Mo-O bond breaking by HF₂⁻(aq) in MoO₃ modeled as a MoO₂(OH)-OMoO₂OH cluster, explicit solvation by 4 extra H2O, etchant conc. 1 M, alternate mechanism to the lowest found, via initial addition of the new ligand to the metal | PBE0-D3(BJ)/SMD//B3LYP-D4 (remark: this method missed its lab check; the metal has fewer neighbors than in many solids, so may react far more easily than its film; the metal may hold too few waters; ωB97M-V's barriers on metals are below measured ones; forms with a further bridge, which can be much lower, were left out) | activation free energy at 25 °C (largest rise from the reactants or any earlier minimum) 30.5 kJ/mol
Ti₃SiC₂ [P6₃/mmc], oxygen trapped by the carbon vacancy, O coordinated by 6 Ti | r²SCAN+rVV10 on rescaled r²SCAN geometries (remark: not checked against measurements; the lowest interstitial has a host atom off its site, which may take a high barrier to reach) | E_b of interstitial O to the vacancy (no ZPE, E_b > 0 for attraction) 3.53 eV | E_b(O–vacancy) for interstitial O (positive = bound, incl. r²SCAN ZPE) 3.52 eV
GaN, Ca_Ga–B_Ga, spin magnetic moments of 1 and 0 μB in charge states 0 and -1, respectively | DD-r²SCAN | (0/−1) level relative to the valence band maximum 1.37 eV | (0/−1) level's depth below the conduction band minimum 2.33 eV
tin-doped ZrO₂, antipolar orthorhombic phase (Pbca), dopant concentration 6.25% of cation sites, in-plane cell vectors of the polar phase's (001) plane scaled by +2% biaxial strain, own orientation of lowest energy, one special quasi-random Zr₃₀Sn₂O₆₄ cell | PBEsol (remark: not checked against measurements) | min(a_pc, b_pc, c_pc) 4.937 Å | pseudocubic lattice parameter b_pc, with a_pc ≤ b_pc ≤ c_pc 5.149 Å | largest of the three pseudocubic cell lengths 5.368 Å
bare SnO₂ rutile (110) surface, O atom (in CHO2; bonded to C, and to Sn of the surface; one of 2 alike) of reacted HCOOH (split into CHO2 (on Sn) and H (on O)), surface coverage 0.78 nm⁻² | r²SCAN on r²SCAN+rVV10 geometries (remark: other products may be lower) | O Bader charge (ground state) -1.21 e | net Bader charge of the core-ionized oxygen atom, core-hole charge included -0.71 e | gain in QTAIM electron population of the adsorbate due to the core hole (exaggerates the charge transfer) 0.25
gas-phase adduct of SiBr₂(NH₂)₂ with NH₃ preceding protonolysis to SiBr(NH₂)₃ and HBr, multiplicity = 1 | r²SCAN-D4//ωB97X-D3(BJ) (remark: not checked against measurements) | 298 K enthalpy referenced to the isolated reactants -23.4 kJ/mol
polar Pca2_1 ZrO₂(001) slab between the (110) faces of two tungsten electrodes shorted together, 8 cation planes thick, bcc W strained to fit the film, abrupt single-domain model, polarization counted from cubic fluorite, with 1/2 O removed and 1/2 N added for each outermost cation at its top interface | TASK on r²SCAN+rVV10 geometries (remark: not checked against measurements) | ferroelectric modulation of the two-interface mean electron barrier (P↑ minus P↓) -0.27 eV
CoAl [Pm-3m], uniaxial strain ⊥ (111), zero transverse strain | r2SCAN (remark: run without spin, though a magnetic state lies lower at the highest stress) | σ_true at 36% tensile strain 36.2 GPa
Sn_4 on clean GaAs(110), lowest-lying isomer found, unreacted with the support | rev-vdW-DF2 (remark: the same calculation in r2SCAN+rVV10 missed its lab check; the program warned about an electronic state; the flat form isn't level) | E_bind per atom, free-atom reference (positive = stable) 3.00 eV
a-Ta₂O₅ with OH coverage of 4.7 nm⁻², N atom (in C9H17N2Zr; bonded to 2 C and Zr; one of 2 alike) of the adsorbed product of the step O-H* + ZrCp(NMe2)3 → O-Zr(C5H5)(NMe2)2* + HNMe2, surface coverage 0.79 nm⁻² | r²SCAN ΔSCF on r²SCAN+rVV10 geometries (remark: its lab check passed, but had no case like this; one small patch, and a learned potential made the glass; the surface is metastable, as it has a lower form; the product may have lower forms) | N 1s BE (vs. E_vac of the adsorbate-free surface, one-point calibration to experiment) 402.66 eV
amorphous In-Zn oxide (In:Zn = 5:1), O atom (neighbours Zn at 1.90 Å (which has 4 O), In at 2.05 Å (5 O), In at 2.21 Å (4 O), In at 2.38 Å (6 O); 2.36 Å from the defect) at an O vacancy (charge 0; the missing O was bonded to 3 In; nearest metals In at 1.8 Å, In at 1.9 Å, In at 2.4 Å, Zn at 3.0 Å and In at 3.8 Å), 1 eV broadening, energy scale calibrated to ZnO's measured peak | r²SCAN with a full core hole (remark: not checked against measurements; a learned potential made the glass) | O K-edge XANES peak height (absolute cross section, peak 1 of 2) 1.02 Mb | absolute height of the 2nd of 2 peaks in the oxygen K-edge absorption spectrum 0.76 Mb
slab model of the monoclinic Hf₀.₅Zr₀.₅O₂ (-111) surface (P21/c, free-standing, 6 cation layers), planes alternating Hf and Zr, unpassivated, 2 Dy substituting Hf plus 1 O vacancy per 44 Å² surface cell, dopants mid-film | one-shot HSE06 on r²SCAN+rVV10 orbitals and geometries (remark: not checked against measurements) | E_sol(Dy) per Dy, bixbyite Dy₂O₃ absorbed, monoclinic HfO₂ expelled 0.667 eV per Dy
gas-phase dissociation Mo(NtBu)2(NMe2)⁺ → Mo(NtBu)2 + NMe2⁺ (rearranged) | ωB97M-V//ωB97X-D3(BJ) (remark: not checked against measurements; a ground state's spin is unsure) | reaction energy for dissociation at 0 K 2.91 eV
c-In₂O₃, Oᵢ–Zr_In, charge 0, spin 1/2, on the In site with 6 O at a mean 2.19 Å, about C1 symmetry, nucleus: In with 6 O at 2.12 to 2.27 Å, 2.59 Å from the atom with the most spin | PBEsol on HSE06 geometries (remark: this charge is never the stable one) | N↑ − N↓ in the atom's Voronoi cell 0.004 electrons
the gas-phase protolysis Ni(acac)2 + (CH3)3CNH2 → Ni((CH3)3CNH)(acac) + Hacac, Hacac: acetylacetone (enol), acac: acetylacetonate | PBE0-D3(BJ)//ωB97X-D3(BJ) (remark: the same calculation in ωB97M-V missed its lab check on transition metals' reaction enthalpies; a ground state's spin is unsure) | enthalpy change of the reaction at 298 K 108.9 kJ/mol
O vacancy with added F near the Al₂O₃/Ga-terminated GaAs(001) interface, 0.1 Å into the amorphous Al2O3 from interface 1, the upper cation-terminated (001) face of GaAs against Al2O3 | HISS (remark: one site in one model; a metastable level in HSE06; the same calculation in HSE06 missed its lab check) | 0/-1 CTL relative to the GaAs VBM 0.73 eV
cubic Y₂O₃ [Ia-3], Ge_Y–F_O, defect charge -1, S = 1/2, Y position (6 × O, d_avg = 2.28 Å), ~C1 point symmetry | DD-PBE0 on HSE06 geometries | total fluorine spin population 0.00 electrons | total germanium spin population 0.54 electrons | total oxygen spin population 0.29 electrons | total yttrium spin population 0.16 electrons
Ru [Fm-3m], under uniaxial compression along [100], all other stress components relaxed | r2SCAN (remark: run without spin, though a magnetic state lies lower at the highest stress) | transverse strain ε_[010] under an applied compressive strain of 0.8% 0.3 % | transverse strain ε_[010] under an applied compressive strain of 2% 0.7 % | transverse strain ε_[010] under an applied compressive strain of 4% 1.4 % | transverse strain ε_[010] under an applied compressive strain of 6% 2.1 % | transverse strain ε_[010] under an applied compressive strain of 8% 2.9 %
amorphous SiO2 with 4.1 OH per nm², intact adsorbed Hf(OEt)4, coverage 0.34 per nm² | r²SCAN on r²SCAN+rVV10 geometries (remark: one small patch, and a learned potential made the glass; the surface is metastable, as it has a lower form; at best metastable, as a reacted form is lower) | ΔE_vac relative to the adsorbate-free surface -0.21 eV
added K atom in a-Mo₂C, largest interstitial voids as initial sites, relaxed, arithmetic mean over sites | r2SCAN (remark: this method missed its lab check; a learned potential made the glass; single hops understate the barrier to diffusion) | lowest single-hop migration barrier 4.09 eV | solution energy at the easiest hop's saddle against bulk K 8.26 eV
reaction Co(acac)2(g) + Si2H6(g) → Co(s) + 2 SiH3OC(CH3)(CHC(CH3)(O))(g), acac: acetylacetonate | RPBE//rev-vdW-DF2 (remark: this method missed its lab check, putting depositions too far uphill) | ZPE-uncorrected reaction energy (electronic energies only) -0.76 eV | free energy change of the reaction at 200 °C, 1 bar of each gas -0.81 eV | free energy change of the reaction at 300 °C, 1 bar of each gas -0.83 eV | free energy change of the reaction at 400 °C, 1 bar of each gas -0.84 eV
a-In–Ga–Zn–O with cation ratio In:Ga:Zn = 1:4:1, H atom (of a hydroxyl; nearest O at 0.974 and 1.91 Å; its O has Ga at 1.88 Å (which has 4 O), In at 2.10 Å (6 O)) at interstitial H (charge -1; as a hydroxyl; nearest metals Ga at 2.5 Å, Ga at 2.6 Å, In at 2.8 Å, Ga at 2.8 Å and Ga at 3.6 Å) | LAK on r²SCAN geometries (remark: such values missed their lab check, which had only other elements; a learned potential made the glass; metals trap two of the electrons, and in HSE06 such forms are almost never as stable as charge +1) | C_Q(²H) 0.261 MHz | EFG tensor asymmetry 0.09
(10-10) face of beta-Si₃N₄ carrying 4.5 NH₂ sites and 4.5 NH sites per nm², band of the Si-N stretch of NH bonded to Hf and Si (one mode per cell) at the reacting site after the step N-H* + Hf(NMe2)4 → N-Hf(NMe2)3* + HNMe2, lateral cell size 1.3 nm² | rev-vdW-DF2 (remark: such values missed their lab check in r2SCAN+rVV10; the product may have lower forms) | harmonic vibrational wavenumber ν̃ 876 cm⁻¹
the reaction SiH2I2* → SiHI2* + H* on Ni/Si-terminated NiSi(111) precovered with 2.6 PF3 per nm², 1.16 nm² cell | r²SCAN+rVV10//rev-vdW-DF2 (remark: not checked against measurements; it may split as it lands; an adsorbed state may be short-lived) | energy change of the surface reaction, each species adsorbed on its own -1.77 eV